vdW-DF-cx predicts that Ba2 Cu1 Mo1 N1 [P4/mmm] has an E_f of -0.10 eV/atom.